Simulation summary

- Sc-doped, O-deficient tetragonal ZrO2 (P42/nmc) with Sc on 18.8% of cation sites and compensating vacancies on 4.69% of O sites, 0 GPa, Zr26Sc6O61 quasirandom supercell, single configuration: PBEsol (remark: not checked against measurements) mean optical dielectric constant 5.43